monoclinic Ag2CaP [Cm, #8]; rev-vdW-DF2; density of states within about 0.2 eV of the Fermi level 0.422 states/eV per atom; mean Fermi velocity 4.454 10⁵ m/s
tetragonal MnSe4Zn3 [P-42m, #111]; N12; mean electron effective mass 1.49 electron masses
trigonal ClCsO6Pd [P312, #149]; PBEsol; lowest optical phonon at the zone centre (negative if imaginary) 52.95 cm⁻¹; mean electronic relative permittivity 5.093; long-wavelength refractive index (mean over directions) 2.257
Si3Ge7 [R3m]; MS-PBEl; mean electron effective mass 0.26 electron masses
orthorhombic Ba2SSe3Te2 [Fmm2, #42]; PBEsol; formation energy -1.1 eV per atom
Na2RaSiS4 [I-42m]; r2SCAN; formation energy -1.5 eV per atom
rhombohedral S2W, under +2.25% shear between [11-20] and [0001]; vdW-DF-cx; energy relative to the unstrained cell 0.623 meV/atom; shear stress 0.491 GPa
tetragonal Ge2LaMnPd [I-4m2, #119]; LDA; net magnetic moment 0.7 μB per atom